Computed values

Crystal & Symmetry & Case & Theory & Mean transverse strain [%] \\
\hline
VSiC2 & P3m1 & -1% uniaxial strain along [11-20] & DFT (r2SCAN) & 0.241 \\
RhFeTi4 & P4/mmm & -1% uniaxial strain along [110] & DFT (r2SCAN) & 0.333 \\
ZnCd2Mg3Te6 & P-4m2 & +0.5% uniaxial strain along [001] & hybrid DFT (HSE06) & -0.197 \\
Ir4Rh5Ni & P4/mmm & -1.5% uniaxial strain along [001] & DFT (r2SCAN) & 0.478 \\
Ti3MoAl2 & P-3m1 & -1.5% uniaxial strain along [0001] & DFT (r2SCAN) & 0.295 \\
W3Se2Te4 & P3m1 & +1.6% uniaxial strain along [1-100] & r²SCAN+rVV10 & -0.279 \\
TaSiGe & P3112 & -1.6% uniaxial strain along [0001] & DFT (r2SCAN) & 0.312 \\
GeSb4Se7 & P-3m1 & +1.5% uniaxial strain along [1-100] & r²SCAN+rVV10 & -0.464 \\
anti-rutile dititanium nitride & - & -1.5% uniaxial strain along [001] & DFT (r2SCAN) & 0.308 \\
Ba2Pd6GaAs & R-3m & -1% uniaxial strain along [0001] & DFT (r2SCAN) & 0.344 \\
YNiCuZn & R3m & -2% uniaxial strain along [11-20] & DFT (r2SCAN) & 0.710 \\
In2S2Te & R3m & -0.75% uniaxial strain along [0001] & r²SCAN+D3(BJ) & 0.127 \\